Computed values

We ran TASK on r2SCAN geometries on InGaZnO4:Zr (R3m) at a doping concentration of 7.7×10²⁰ cm⁻³ (6.25% of Zn replaced) (ordered uncharged dopants in a crystal with separate gallium and zinc layers, r2SCAN-optimized lattice of the undoped material, spin-orbit effects ignored) (remark: the same calculation in HSE06 missed its lab check) and found that its computed host band gap change from the same number of free electrons alone (jellium countercharge, no dopant atoms) is -0.039 eV, its upward shift of the absorption onset energy (pristine host, same electron density, uniform neutralising background) is 1.337 eV, its conductivity effective mass of the undoped host with an equal electron concentration in jellium is 0.503 m₀ and its bare plasma energy of the jellium-doped host at the same electron density is 2.05 eV.

We ran harmonic transition-state theory on optB88-vdW//rev-vdW-DF2 on the reaction Si3H8* + F* → SiH3SiH2SiH2* + HF* on Si-terminated Mo3Si(110) (remark: the same calculation in rev-vdW-DF2 missed its lab check on barriers; an adsorbate has partly split) and found that its log10(k_rev/s⁻¹) at 300 °C, per site at unit coverages is 7.8.

We ran ωB97M-V//ωB97X-D3(BJ) on gaseous FeCp(NH2) (name: amido(cyclopentadienyl)iron) (remark: spin-contaminated) and found that its N 2p contribution to the orbital from which the electron is removed in vertical ionisation is 48 %, its C 2p contribution to the orbital from which the electron is removed in vertical ionisation is 34 %, its Fe 3d contribution to the orbital from which the electron is removed in vertical ionisation is 17 % and its RMS radius of the orbital vacated by vertical ionization is 2.1 Å.

When Al2 B2 Ru3 (Cmmm) (crystal structure from r2SCAN, cell edges c, a, b in order of increasing length) is calculated with PBEsol + Boltzmann transport with a constant mean free path (remark: the same calculation in r2SCAN missed its lab check), the apparent carrier concentration from the magnitude of the mean Hall coefficient at 295 K is 8.88 ×10²² cm⁻³ and the μ_H(295 K) per nm of mean free path is 0.489 cm²/Vs.

We ran one-shot HSE06 on r2SCAN+rVV10 orbitals and geometries on a free-standing wurtzite (P6_3mc) GaN(10-10) slab with 6 cation layers (2×1 slab model with a 33 Å² cross section, 3 HF added to each of its two faces) (remark: not checked against measurements; some molecules are loosely bound and turn easily; sensitive to the arrangement of H; the k-mesh can miss a band edge) and found that its electron affinity (EA) based on the bulk conduction band edge, averaged over the top and bottom surfaces is 5.55 eV.

We ran optB88-vdW//rev-vdW-DF2 on cyclo[C(CH)CHCHCHCH]* isomerization to CHCHCHCHCCH* over Si-terminated PtSi(011) (indexed with b < a < c) (remark: the same calculation in rev-vdW-DF2 missed its lab check) and found that its activation barrier relative to the adsorbed reactant is 1.66 eV.

We ran transition-state theory on optB88-vdW//r2SCAN+rVV10 on the reaction MoO2Br2 → MoO2Br* + Br* at a full inhibitor layer of bis(dimethylamino)dimethylsilane (bound by SiMe2(NMe2)2 → SiC6H17N2* + ½ H2; 2.0 per nm²) on bare (110) face of molybdenum (A = 1.54 nm², P = 10 Pa) (remark: not checked against measurements; from a constrained structure, not a true saddle; the inhibitors move aside, over an unknown barrier; the rate leaves out the wait in a deeper state, so may be far too fast; the top may be a constrained point on the way into the layer; with estimated vibrations) and found that its log10 of the rate constant of the reverse reaction in s⁻¹ at 400 °C is -11.0 and its log10 of the reaction probability at 400 °C is 0.0.

We ran r2SCAN+rVV10 on one Li atom on free-standing monolayer 1H-MoSe2 with two neighbouring empty Se columns (where it lands) and found that its Bader effective charge of Li, positive for electron loss is 0.90 e, its Hirshfeld atomic spin moment, Li is 0.00 μ_B, its net spin moment is 1 μ_B, its minimum Li–Se distance is 2.50 Å and its minimum Li–Mo distance is 2.92 Å.

We ran HSE06 hybrid DFT on a Si atom (bonded to 1 O at 1.64 Å and 3 Si at 2.33 to 2.44 Å; 0.6 Å into the Si from the Si/SiO2 interface at the channel's lower face) in a stack of ZrO2/SiO2 (IL)/Si(001) (remark: one small model of the interface) and found that its IAO atomic charge of silicon in the electronic ground state is 0.59 e.

We ran HISS on an O vacancy in amorphous In-Ga-Zn oxide (In:Ga:Zn = 4:2:3) (168-atom sample no. 1) (remark: a learned potential made the glass; not checked against measurements; corrected for the glass's own relaxation) and found that its thermodynamic (+2/0) level measured downwards from the conduction band minimum, with the site optimized separately for each charge state is -0.24 eV.

We ran RPBE//rev-vdW-DF2 on SiHOC(CH3)(CHC(CH3)(O)) adsorbed on the Si termination of IrSi(011) (unit cell with b < a < c) (remark: the same calculation in rev-vdW-DF2 missed its lab check) and found that its formation energy relative to CH4(g), H2O(g), SiH4(g) and H2(g) is 4.31 eV.

We ran HSE06 hybrid DFT on the V_Si–C_Si pair in Si (total magnetization (μB): 0 for q = 0, 1 for q = -1) (remark: the spin is unsure; may be a broken-symmetry spin state; such values missed their lab check) and found that its structural relaxation energy of the q = 0 state from the atomic positions of the q = -1 state is 0.11 eV, its Huang–Rhys factor S for relaxation in charge state 0 from the geometry of charge state -1 is 3.3, its effective harmonic phonon energy of the q = 0 potential energy curve in the 0/-1 configuration coordinate diagram is 34 meV, its structural relaxation energy of the q = -1 state from the atomic positions of the q = 0 state is 0.12 eV, its Huang–Rhys factor S for relaxation in charge state -1 from the geometry of charge state 0 is 3.3 and its effective harmonic phonon energy of the q = -1 potential energy curve in the 0/-1 configuration coordinate diagram is 35 meV.

We ran rev-vdW-DF2 on CH3CH2CH3 adsorbed on Si-terminated tetragonal MoSi2(112) and found that its ZPE change on adsorption is 0.01 eV, its Bader net charge Q_ads is -0.04 e, its work function change upon adsorption at one adsorbate per 1.24 nm² is -0.06 eV and its largest harmonic frequency of the adsorbed species is 2996 cm^-1.

When Ti 3-atom cluster on α-cristobalite SiO2(101) with 4.9 F per square nanometre (most stable isomer not lying flat on the surface) is calculated with r2SCAN+rVV10, the min. d(Ti–Ti), intracluster is 2.26 Å, the minimum distance to surface F atoms is 2.02 Å, the net Bader charge of the cluster is 1.49 e, the m_s of the cluster (Hirshfeld, net) is 3.8 μ_B and the binding energy of the cluster to the surface, relative to the free cluster in the same frozen geometry (positive if bound) is 2.73 eV.

When diffusion of interstitial germanium in CuAu-I ordered In0.5Ga0.5As (an ordered alloy, path: the lowest for long-range travel within one plane, charge +2) is calculated with GGA-PBEsol (remark: a rival form or path lies close; not checked against measurements), the lowest principal value of the elastic dipole difference, saddle point minus orientation-averaged ground state (positive = expansive) is -4.1 eV, the ΔP_2 (ΔP_1 ≤ ΔP_2 ≤ ΔP_3), principal values of the saddle-point elastic dipole minus the orientation-averaged ground-state dipole, positive = expansive is -1.6 eV and the largest eigenvalue of ΔP_ij = P_ij(saddle) − ⟨P_ij(ground state)⟩ averaged over orientations (positive for lattice expansion) is 7.0 eV.

We ran ωB97M-V//ωB97X-D3(BJ) on the gas-phase dissociation CH3CF2⁻ → CH2=CF2 + H⁻ (parent molecule: 1,1-difluoroethyl radical) (remark: not checked against measurements) and found that its fragmentation energy at 0 K is 1.65 eV.